crystal & symmetry & theory & interband ε2 (3 eV) & interband ε2 (5 eV) \\
\hline
Cu5 In1 & C2/m, No. 12 & r²SCAN & 10 & 6.1 \\